The (10-10) face of WRu5 (P-62m) (t_film = 4.1 Å) was studied in r2SCAN, where its mean nearest-neighbor separation equals 2.492 Å, its separation of the film's two opposite outermost atomic planes equals 2.506 Å and its separation of the closest pair of atoms equals 2.463 Å.